At the DFT (r2SCAN) level, NiCo4Ge2 (R-3m) (-1.5% biaxial strain in the (0001) plane) shows a magnetization M of 0.39 μB/atom.
At the DFT (LDA) level, WAgCoCu (F-43m, no. 216) (remark: doubtful) shows a magnetization M of 0.15 μB/atom.
According to hybrid DFT (HSE06), UIr<sub>2</sub>Ge<sub>2</sub> (I4/mmm, no. 139) (ε<sub>biax</sub> = +2% in the (001) plane) (remark: not the ground state) has a magnetization M of 0.61 μB/atom.
At the DFT (PBEsol) level, Fe<sub>11</sub>Si<sub>5</sub> (Pm-3m, no. 221) shows a magnetization M of 0.76 μB/atom.
According to DFT (PBEsol), BaLaFeTiO6 (I-4) (remark: not the ground state) has a magnetization M of 0.50 μB/atom.
At the SCAN+rVV10 level, Co<sub>9</sub>AgCu<sub>2</sub> (P-1, no. 2) (ε<sub>biax</sub> = -1.5% in the (001) plane) shows a magnetization M of 1.40 μB/atom.
At the rev-vdW-DF2+SOC level, Hf<sub>3</sub>VSe<sub>8</sub> (R-3m, no. 166) (remark: doubtful) shows a magnetization M of 0.10 μB/atom.
According to hybrid DFT (HSE06), ZnCdMnNbO<sub>6</sub> (P1, no. 1) (spins antiparallel between neighbouring (001) planes) has a magnetization M of 0.00 μB/atom.
At the DFT (r2SCAN) level, Fe4Co2PtNi3 (Amm2) (at 6 GPa) shows a magnetization M of 1.74 μB/atom.
According to DFT (PBEsol), VAu5As (P4/mmm) (on the lattice of VPd5As) has a magnetization M of 0.34 μB/atom.
At the HSE03 level, FeCoPd<sub>6</sub> (P4/mmm, no. 123) (ε<sub>biax</sub> = -0.75% in the (001) plane) shows a magnetization M of 0.98 μB/atom.
At the MS1 level, Y<sub>3</sub>VO<sub>6</sub> (R3, no. 146) shows a magnetization M of 0.20 μB/atom.